At the ωB97M-V//ωB97X-D3(BJ) level, gaseous SbO (name: antimony monoxide) shows a change in the cation's energy on relaxing from the neutral's geometry of -0.06 eV and a change in the anion's energy on relaxing from the neutral's geometry of -0.08 eV. According to r2SCAN meta-GGA, an In atom (bonded to 4 O; 3.43 Å from the defect) at interstitial H (charge +1; as a hydroxyl; nearest metals In at 2.6 Å, In at 2.7 Å, In at 2.9 Å, In at 3.0 Å and In at 3.2 Å) in amorphous ternary oxide containing indium and zinc in a mole ratio of 5 to 1 (remark: such values missed their lab check, which had only other elements; a learned potential made the glass) has a quadrupole coupling C_Q of ¹¹⁵In of -166 MHz and a field-gradient asymmetry η of 0.54. At the ωB97M-V//ωB97X-D3(BJ) level, gaseous Fe(PF3)3 (name: tris(trifluorophosphine)iron) (remark: a ground state's spin is unsure) shows a Fe 4s share of the extra electron's orbital in the relaxed anion of 35 %, a P 3p share of the extra electron's orbital in the relaxed anion of 31 %, a Fe 3d share of the extra electron's orbital in the relaxed anion of 6 %, a F 2p share of the extra electron's orbital in the relaxed anion of 6 %, a P 3s share of the extra electron's orbital in the relaxed anion of 4 % and a share of the extra electron's orbital in the relaxed anion that lies outside the free atoms' occupied shells of 15 %. According to RPBE on rescaled rev-vdW-DF2 geometries, O substituting for one Rh atom 0.7 Å beneath the stepped Rh(211) surface (off-site relaxation of O) (remark: the same calculation in rev-vdW-DF2 missed its lab check on pure metals; metastable, as the impurity lies lower away from the site) has a substitution energy (O taken from gaseous H2O minus H2, Rh returned to solid Rh) of 1.94 eV and a segregation energy (from the like site 4.5 Å deep, negative if this site is favored) of -1.93 eV. According to r2SCAN on r2SCAN+rVV10 geometries, a Hf atom (in Cl3Hf; bonded to 3 Cl, and to 2 N and Ga of the surface) of the adsorbed product of the step HfCl4 → HfCl3* + Cl* on pristine GaN(10$\bar{1}$0) (adsorbed at an areal density of 1.01/nm²) (remark: the product may have lower forms) has a Bader charge of Hf (ground state) of 2.36 e. At the RPBE//PBE0-D3(BJ) level, the gas-phase reaction CH3F → CHF + H2 (remark: not checked against measurements) shows a reaction enthalpy at 298 K of 367.3 kJ/mol. At the transition-state theory on HSE06-D3(BJ)//r2SCAN+rVV10 level, the reaction NH3(g) + CH3* → NH2* + CH4(g) (exchange with a surface group; the molecule's H atom bonds to the surface group's C atom, and the rest of the molecule stays on the surface) at a surface Ga atom on otherwise H-covered GaN(0001), with one In atom in the nearest like top site that isn't bonded to the site (H on three top atoms in four, a neighbouring Ga bears H, 1.05 nm² cell) (remark: not checked against measurements) shows a log10 of the rate of crossing the barrier in s⁻¹ (from the gas at 1 Torr, per free site, 700 °C) of 3.6, a log10 of the rate of crossing the barrier in s⁻¹ (from the gas at 1 Torr, per free site, 900 °C) of 3.3, a log10 of the rate of crossing the barrier in s⁻¹ (from the gas at 1 Torr, per free site, 1100 °C) of 3.1, a log10 of the rate constant of crossing the barrier in s⁻¹ (from the adsorbed state, 700 °C) of 5.3, a log10 of the rate constant of crossing the barrier in s⁻¹ (from the adsorbed state, 900 °C) of 6.6 and a log10 of the rate constant of crossing the barrier in s⁻¹ (from the adsorbed state, 1100 °C) of 7.5. According to rev-vdW-DF2, CHCCHCCH adsorbed on the Mo(110) surface (remark: this method missed its lab check) has a formation energy (against CH4(g) and H2(g)) of 3.38 eV. According to HSE06 on r2SCAN+rVV10 geometries, O-doped layered hexagonal Al$_{0.83}$Sc$_{0.17}$N, held flat, with O on 6.25% of anion sites and 2.08% of cation sites vacant for compensation (fully relaxed, single Al$_{39}$Sc$_{8}$N$_{45}$O$_{3}$ SQS) (remark: this method missed its lab check) has a calculated band gap (counting any defect levels) of 3.8 eV. According to RPBE ΔSCF on r2SCAN+rVV10 geometries, a C atom (bonded to 3 F and C) of intact adsorbed CF3COOH on bare Ir(111) (coverage 0.98 per nm²) (remark: not checked against measurements) has a core-level C 1s binding-energy shift (relative to C bonded to 3 F and C in gaseous CF3COOH, after adding the adsorbate-free surface's work function) of -2.61 eV. According to PBE0-D3(BJ)//ωB97X-D3(BJ), the reactant complex of the gas-phase abstraction Ru(Me-amd)2(CO)2 + H → Ru(CH3NC(CH2)NCH3)(Me-amd)(CO)2 + H2 (doublet; Me-amd: N,N'-dimethylacetamidinate) (remark: not checked against measurements) has an enthalpy at 298 K relative to the separated reactants of -2.2 kJ/mol. According to rev-vdW-DF2, cleavage of hydrogen from surface-bound CH$_{3}$CH, with CH$_{3}$C and H both staying adsorbed, on Mo$_{5}$Si$_{3}$(110) terminated by silicon has a C-H distance in the transition state (breaking bond) of 1.58 Å, a magnitude of the transition state's imaginary frequency (rigid slab) of 857 cm-1, a net Bader charge on the adsorbate in the transition state of -1.52 e and a zero-point correction to the forward barrier of -0.14 eV. At the optB88-vdW//r2SCAN+rVV10 level, the reaction HfCl4 → HfCl3* + Cl* at a full inhibitor layer of hexanethiol (bound by HexSH → C6H13S* + ½ H2; 6.1 per nm²), less one molecule per cell, on bare W(110) (1.48 nm² cell) (remark: not checked against measurements; from a constrained structure, not a true saddle; the inhibitors move aside, over an unknown barrier; the reference layer relaxed to a lower form; the top may be a constrained point on the way into the layer) shows a transition-state energy (relative to the separated reactants) of 1.03 eV and a shift of the transition-state energy by the inhibitor (inhibited less uninhibited surface, each at its best site) of 3.48 eV. According to optB88-vdW//rev-vdW-DF2, the reaction Zn(iPr-amd)(C2H5)* → Zn(C2H5)* + iPr-amd* on Cu(111) (iPr-amd: N,N'-diisopropylacetamidinate) (remark: the same calculation in rev-vdW-DF2 missed its lab check; the top lies below the separated reactants or products) has an activation barrier from the adsorbed reactant of -0.05 eV and an energy of the transition state relative to the gas-phase reactant of -1.73 eV. According to r2SCAN-D4//ωB97X-D3(BJ), the gas-phase bond fission of TaFCl yielding TaCl + F (remark: not checked against measurements; includes a large, rough spin-orbit shift; a ground state's spin is unsure) has a bond dissociation energy at 0 K of 6.98 eV. According to scalar-relativistic r2SCAN, an isolated pair of neutral I and Hg atoms (lowest electronic state found, positive if the Hg end is positive) has a dipole moment (1.5 Å apart) of -0.79 D, a dipole moment (1.6 Å apart) of -0.60 D, a dipole moment (1.8 Å apart) of -0.27 D, a dipole moment (2 Å apart) of 0.13 D, a dipole moment (2.2 Å apart) of 0.63 D and a dipole moment (2.4 Å apart) of 1.21 D.